Simulation summary

Compound & Space group & Case & Method & Remark & Result \\
\hline
InGeGaTe$_{3}$ & P3m1 & $\mathrm{Zn_{Ga}}$ center, substitution level 1/4 & DFT-HSE06 & - & electronic density of states near the Fermi level (within about 0.4 eV) 0.304 states/eV per atom \\
barium platinum phosphide BaPt$_{2}$P & Fddd & - & DFT (LDA) & - & electronic density of states near the Fermi level (within about 0.4 eV) 0.383 states/eV per atom \\
Zr-Au compound Zr$_{3}$Au & P4/mmm & - & PET-OMAD-S (machine-learned potential) & - & formation energy from the elements -0.3 eV per atom \\
titanium molybdenum carbide Ti$_{4}$MoC$_{4}$ & I4/m & - & DFT-PBEsol & - & electronic density of states near the Fermi level (within about 0.2 eV) 0.454 states/eV per atom; VRH shear modulus G 156.6 GPa; Hill-averaged Young's modulus 384.8 GPa; single-crystal elastic constant C11 497.0 GPa; single-crystal elastic constant C12 98.31 GPa; single-crystal elastic constant C13 121.3 GPa \\
Ti-Ir compound Ti$_{3}$Ir & Fm$\bar{3}$m & $\mathrm{V_{Ir}}^{×}$ center, 32-atom supercell, Ir-rich conditions & DFT-r2SCAN & - & defect formation energy 5.5 eV \\
trigonal Na3InCl6 & P-31c & - & DFT-r2SCAN & - & formation energy from the elements -1.8 eV per atom \\
vanadium fluoride VF$_{3}$ & Pnma & - & r²SCAN+rVV10 & - & largest local magnetic moment (spin contribution) 1.647 μ_B \\
niobium platinum germanide NbPtGe & P2$_{1}$/m & - & MACE-MPA-0 (machine-learned potential) & without LO-TO splitting & top zone-centre optical mode 254 1/cm \\
Y-Sc-Cu compound YScCu$_{2}$ & P4/mmm & (1 1 0) surface, 4.7 Å thick film & r²SCAN+SOC & - & work function 3.3 eV \\
zinc chromium gallium selenide Zn$_{2}$Cr$_{3}$GaSe$_{8}$ & R$\bar{3}$m & $\mathrm{V_{Zn}}^{×}$ center, supercell of 28 atoms & DFT-PBEsol & not the ground state; doubtful: the moment doesn't fit the electron count, so bands are partly filled on this k-mesh & total spin magnetic moment of the cell 16.2 μ_B; largest local magnetic moment (spin contribution) 2.787 μ_B \\
K3Cd3OCl8 & P1 & far pair & TASK & - & total spin magnetic moment of the cell 2 μ_B; largest local magnetic moment (spin contribution) 0.789 μ_B \\
zirconium tantalum carbide Zr$_{4}$Ta$_{2}$C$_{5}$ & C2/m & $\mathrm{S_{C}}$ center (site 2 of 3), substitution level 1/15 & MACE-MPA-0 (machine-learned potential) & - & substitution energy -0.4 eV \\
lanthanum platinum tin phosphide LaPt$_{2}$SnP & P4/nmm & (1 1 0) surface, 8.9 Å thick film & DFT-HSE06 & - & calculated band gap 0.0 eV \\
LuScHfO5 & Cmc21 & neutral O vacancy (site 1 of 5), 32-atom cell, from the pure elements & DFT-HSE06 & doubtful: it includes the strain energy of another functional's geometry & defect formation energy 6.8 eV \\
V-W compound V$_{4}$W$_{3}$ & I4/mmm & (0 0 1) surface, 10.6 Å thick film & optB88-vdW & doubtful: it includes the strain energy of another functional's geometry & surface energy per unit area 4.0 J m-2 \\
juangodoyite Na$_{2}$CuC$_{2}$O$_{6}$ & - & $\mathrm{Hg_{Na}}$ center, substitution level 1/8 & DFT-HSE06 & - & calculated occupied-unoccupied gap 0.070 eV; total spin magnetic moment of the cell 3 μ_B; largest local magnetic moment (spin contribution) 0.741 μ_B \\
CrWCN & P3m1 & - & DFT-PBEsol & - & lowest zone-centre optic mode frequency (negative when imaginary) 230.8 1/cm \\
Ca4Pd2CuAgP4 & Imm2 & - & DFT-r2SCAN & - & electronic density of states near the Fermi level (within about 0.4 eV) 0.261 states/eV per atom; mixing energy relative to Ca$_{2}$PdCuP$_{2}$ and Ca$_{2}$PdAgP$_{2}$ in the P$\bar{6}$m2 structure -5.617 meV/atom \\
cesium potassium cadmium phosphide Cs$_{2}$K$_{2}$CdP$_{2}$ & R$\bar{3}$m & - & DFT-HSE06 & - & lattice parameter a 5.846 Å; c-axis length 29.32 Å; D$_{calc}$ 2.976 g/cc; average nearest-neighbor distance 3.056 Å; average P nearest-neighbor distance 2.403 Å \\
Cu-In compound Cu$_{3}$In$_{2}$ & P$\bar{3}$m1 & $\mathrm{V_{Cu}}^{×}$ center (11-fold site), 45-atom supercell, Cu-rich conditions & DFT-r2SCAN & - & defect formation energy 0.3 eV \\
Ag$_{2}$HgGeS$_{3}$Te & Cm & $\mathrm{Bi_{Te}}$ center, substitution level 1/4 & DFT-PBEsol & - & calculated occupied-unoccupied gap 0.000 eV \\
LaAg2Si2 & I4/mmm & (100) surface, 8.5 Å film & DFT-PBEsol & - & surface energy per unit area 1.5 J m-2 \\
Al$_{3}$B$_{2}$P$_{3}$As$_{2}$ & R3m & - & DFT-r2SCAN & - & calculated maximum gap around the Fermi energy 0.849 eV; calculated occupied-unoccupied gap 0.849 eV \\
MgGaAlSe$_{2}$Te$_{2}$ & P1 & $\mathrm{Br_{Se}}$ center (site 1 of 2), substitution level 1/10 & DFT-r2SCAN & - & calculated maximum gap around the Fermi energy 1.315 eV; calculated occupied-unoccupied gap 0.623 eV \\